Computed values

## Al dangling bond backed by three N, with the Al replaced by Ge, near the Si3N4/polar Al0.25Ga0.75N interfaces, depth 0.7 Å in Al0.25Ga0.75N from interface 1 between metal-polar (0001) Al0.25Ga0.75N and Si3N4
r2SCAN meta-GGA results
remark: one site in one model; the defect moves or rebonds away from this site; the same calculation in HSE06 missed its lab check
trap energy ET − EV for the +2/+1 transition, with respect to the Al0.25Ga0.75N valence band: 0.56 eV

## interstitial O near the interface of SiO2 on the polar faces of Al0.25Ga0.75N, 2.4 Å into the Al0.25Ga0.75N from interface 2, the N face, (000-1), of Al0.25Ga0.75N against SiO2, bonded to 2 Al + 2 Ga at charge +2, bonded to 2 Al + 1 Ga at charge -2
HISS results
remark: one site in one model; includes a wider rearrangement of the stack; not converged with the cell's size; an unsure charge correction; the same calculation in HSE06 missed its lab check
trap energy ET − EV for the 0/-2 transition, with respect to the Al0.25Ga0.75N valence band: 2.83 eV

## substitutional O on the N site near the interface of Al2O3 on Al0.25Ga0.75N(0001), depth 3.6 Å in the Al0.25Ga0.75N, Ga-polar (0001) face against Al2O3, interface 1
HSE06 hybrid DFT results
remark: one site in one model; one charge is only metastable; this method missed its lab check
trap energy ET − EV for the +1/0 transition, with respect to the Al0.25Ga0.75N valence band: 4.00 eV
trap energy ET − EV for the +1/-1 transition, with respect to the Al0.25Ga0.75N valence band: 3.76 eV